Calculated properties

Crystal & Symmetry & System & Functional & Remark & Result \\
\hline
InGaZnO$_{4}$ in the amorphous phase & - & O atom (bonded to 3 In and 1 Zn; 2.83 Å from the defect) at an O vacancy holding one H (charge -1; as H on metal; the missing O was bonded to 2 In and 2 Zn; nearest metals Zn at 1.8 Å, Zn at 2.0 Å, In at 2.1 Å, In at 2.6 Å and Zn at 3.8 Å) & r2SCAN & such values missed their lab check; a learned potential made the glass; it may ionize in a larger cell; metals trap two of the electrons, and in HSE06 such forms are almost never as stable as charge +1; the sign means little, as η is near 1 & ¹⁷O quadrupolar coupling constant C_Q -2.29 MHz; η (EFG) 0.93 \\
monoclinic HfO2 & P21/c & vacancy of Hf next to a vacancy of O, on the O site with 3 Hf neighbours at a mean 2.08 Å, net spin 0 μB at charge 0 and 1 μB at charge -1, in a metastable form at charge 0 & HSE06 & one charge is never the lowest (negative U); from an extrapolated curve; such values missed their lab check & Franck–Condon relaxation energy in charge state 0 after a vertical transition from charge state -1 2.93 eV \\
reaction NH$_{3}$* + I* → NH$_{2}$* + HI* on Mo/Si-terminated tetragonal MoSi$_{2}$(110) & - & - & optB88-vdW//rev-vdW-DF2 & the same calculation in rev-vdW-DF2 missed its lab check & activation energy E$_{a}$ (reference: reactants adsorbed separately) 1.74 eV \\
amorphous indium gallium zinc oxide with an atomic ratio of In:Ga:Zn = 2:3:1 & - & O atom (neighbours Ga at 1.86 Å (which has 4 O), In at 2.05 Å (5 O), Ga at 2.23 Å (5 O)), pristine structure from quench run 6, 1 eV line broadening, absolute energy scale set by the measured peak of ZnO & r2SCAN with half a core hole & not checked against measurements; a learned potential made the glass & X-ray absorption cross-section σ at O K-edge peak 1 of 3 1.03 Mb; O K-edge XAS peak cross-section (peak 2 of 3) 1.03 Mb; σ$_{abs}$ at the 3rd of 3 O K-edge peaks 0.41 Mb \\